InGa2PAs2 (P3m1), under uniaxial strain of +3% in the [11-20] direction, other dimensions fixed; DFT (PBE); average nearest-neighbor distance 2.507 Å; distance from indium to the closest atom in its first coordination shell 2.591 Å; longest In–neighbour distance in the first coordination sphere 2.620 Å
Ba2TiTaO6 (P4/mmm), +2.4% uniaxial strain along [001], other dimensions held; DFT (r2SCAN); average nearest-neighbor distance 2.186 Å; distance from oxygen to the closest atom in its first coordination shell 2.026 Å; longest O–neighbour distance in the first coordination sphere 2.129 Å
Ba2SrSi6 (P-3m1), under biaxial strain of +1.5% in the (10-10) plane, other dimensions fixed; DFT (PBEsol); average nearest-neighbor distance 2.700 Å; distance from strontium to the closest atom in its first coordination shell 3.161 Å; longest Sr–neighbour distance in the first coordination sphere 3.187 Å
Zr2VWSe8, freestanding sheet, +1.2% in-plane biaxial strain; DFT (PBEsol) (remark: not the ground state); average nearest-neighbor distance 2.560 Å; thickness between the outermost atoms 3.285 Å; distance from vanadium to the closest atom in its first coordination shell 2.532 Å; longest V–neighbour distance in the first coordination sphere 2.535 Å
PtSSe (C2/m), under biaxial strain of -2.4% in the (001) plane, other dimensions fixed; PBE+D3(BJ); average nearest-neighbor distance 2.420 Å; distance from selenium to the closest atom in its first coordination shell 2.482 Å; longest Se–neighbour distance in the first coordination sphere 2.509 Å
GeBi2Te4, freestanding sheet, in the MnBi2Te4 lattice; DFT (PBEsol); average nearest-neighbor distance 2.998 Å; thickness between the outermost atoms 11.03 Å; average nearest-neighbor distance at the 6-coordinate Ge site 2.962 Å
AlVO2Se2 (P-6m2), in the GaVO2Se2 lattice; PBE+D3(BJ); average nearest-neighbor distance 2.377 Å; average nearest-neighbor distance at the 12-coordinate Al site 2.930 Å
CdZnO2 (Pmc21), under biaxial strain of +2.25% in the (010) plane, other dimensions fixed; DFT (PBEsol); average nearest-neighbor distance 2.055 Å; distance from cadmium to the closest atom in its first coordination shell 2.211 Å; longest Cd–neighbour distance in the first coordination sphere 2.250 Å
Pd6GeSi2 (P-6), under uniaxial strain of +2% in the [0001] direction, other dimensions fixed; DFT (r2SCAN); average nearest-neighbor distance 2.490 Å; distance from palladium to the closest atom in its first coordination shell 2.437 Å; longest Pd–neighbour distance in the first coordination sphere 2.961 Å
Y2Sb4Te9, freestanding sheet; DFT (PBEsol); average nearest-neighbor distance 2.978 Å; thickness between the outermost atoms 7.320 Å; lattice parameter along the a axis 4.245 Å; lattice parameter b 22.40 Å; average nearest-neighbor distance at the 6-coordinate Y site 3.062 Å
CsCl-type RuSi (Pm-3m), in the RuAl lattice; DFT (PBEsol); average nearest-neighbor distance 2.576 Å; average nearest-neighbor distance at the 8-coordinate Si site 2.576 Å
PtHg2 (P4/mmm), under uniaxial strain of +3% in the [110] direction, other dimensions fixed; DFT (r2SCAN); average nearest-neighbor distance 2.844 Å; distance from platinum to the closest atom in its first coordination shell 2.844 Å; longest Pt–neighbour distance in the first coordination sphere 2.956 Å
HfTi2N3 (P-3m1), under biaxial strain of +1.6% in the (11-20) plane, other dimensions fixed; DFT (PBEsol); average nearest-neighbor distance 2.160 Å; distance from hafnium to the closest atom in its first coordination shell 2.214 Å; longest Hf–neighbour distance in the first coordination sphere 2.226 Å
SnTiMoSe6 (Cm), in the SnTiMoS6 lattice; rev-vdW-DF2; average nearest-neighbor distance 2.542 Å; average nearest-neighbor distance at the 3-coordinate Se site 2.577 Å
Cs3K3O2Br2 (Fmmm), in the Cs3Rb3O2Br2 lattice; DFT (PBE); average nearest-neighbor distance 3.072 Å; average nearest-neighbor distance at the 2-coordinate K site 2.777 Å
Rb6AuCuO2 (P-6m2), on the lattice of Cs6AuCuO2; DFT (PBEsol); average nearest-neighbor distance 2.919 Å; average nearest-neighbor distance at the 2-coordinate Rb site 2.677 Å
MgGd2Ge2 (P4/mbm), under biaxial strain of +1% in the (100) plane, other dimensions fixed; DFT (PBEsol); average nearest-neighbor distance 2.773 Å; distance from gadolinium to the closest atom in its first coordination shell 2.969 Å; longest Gd–neighbour distance in the first coordination sphere 3.812 Å
TaSnS4, freestanding sheet; DFT (PBE); average nearest-neighbor distance 2.499 Å; thickness between the outermost atoms 2.880 Å; lattice parameter along the a axis 3.568 Å; lattice parameter b 6.527 Å; average nearest-neighbor distance at the 3-coordinate S site 2.560 Å
As4S3Te3 (Immm), on the lattice of Sb4S3Te3; DFT (LDA) (remark: doubtful: a control may not isolate what it is meant to, or may not be quite as described); average nearest-neighbor distance 2.643 Å; average nearest-neighbor distance at the 6-coordinate As site 2.951 Å
Pt3NiSe4 (R3m), in the Pt3NiTe4 lattice; rev-vdW-DF2; average nearest-neighbor distance 2.497 Å; average nearest-neighbor distance at the 3-coordinate Se site 2.497 Å
GaSb (P63mc), in the InSb lattice; DFT (PBE); average nearest-neighbor distance 2.868 Å; average nearest-neighbor distance at the 4-coordinate Ga site 2.873 Å
tetragonal Ruddlesden-Popper Sr3Hf2O7, under uniaxial strain of +2% in the [110] direction, other dimensions fixed; DFT (PBEsol); average nearest-neighbor distance 2.186 Å; distance from hafnium to the closest atom in its first coordination shell 2.054 Å; longest Hf–neighbour distance in the first coordination sphere 2.071 Å
In5AlAs6 (Immm), in the In5AlSb6 lattice; DFT (PBE); average nearest-neighbor distance 2.966 Å; average first-shell bond length around the As site 3.307 Å
InGa4AlP6 (Cm), under biaxial strain of +1.5% in the (100) plane, other dimensions fixed; DFT (PBEsol); average nearest-neighbor distance 2.385 Å; distance from gallium to the closest atom in its first coordination shell 2.343 Å; longest Ga–neighbour distance in the first coordination sphere 2.412 Å
Mn2CoPd (P4/mmm), +2% uniaxial strain along [001], other dimensions held; DFT (PBEsol); average nearest-neighbor distance 2.533 Å; distance from cobalt to the closest atom in its first coordination shell 2.492 Å; longest Co–neighbour distance in the first coordination sphere 2.492 Å
NaInO2 (R-3m), in the AgInO2 lattice; DFT (PBEsol); average nearest-neighbor distance 2.087 Å; average nearest-neighbor distance at the 2-coordinate Na site 2.055 Å
InAuSb2 (P-4m2), in the InGaSb2 lattice; DFT (PBE); average nearest-neighbor distance 2.744 Å; average nearest-neighbor distance at the 4-coordinate Au site 2.702 Å
InAl2P3 (I-4m2), in the InAl2As3 lattice; DFT (PBEsol); average nearest-neighbor distance 2.493 Å; average nearest-neighbor distance at the 4-coordinate P site 2.519 Å
NiBr2 (R-3m), under biaxial strain of +2.4% in the (0001) plane, other dimensions fixed; PBE+D3(BJ); average nearest-neighbor distance 2.555 Å; distance from nickel to the closest atom in its first coordination shell 2.555 Å; longest Ni–neighbour distance in the first coordination sphere 2.555 Å
Li2TaVO6 (R-3), in the Li2TaAsO6 lattice; DFT (PBE); average nearest-neighbor distance 1.905 Å; average nearest-neighbor distance at the 6-coordinate V site 1.876 Å
WSSe, freestanding sheet; DFT (r2SCAN); average nearest-neighbor distance 2.449 Å; thickness between the outermost atoms 3.394 Å; lattice parameter along the a axis 6.494 Å; lattice parameter b 11.24 Å; average nearest-neighbor distance at the 6-coordinate W site 2.473 Å
Hf3Zn (Pmm2), in the Ti3Zn lattice; DFT (PBEsol); average nearest-neighbor distance 2.768 Å; average nearest-neighbor distance at the 12-coordinate Hf site 2.819 Å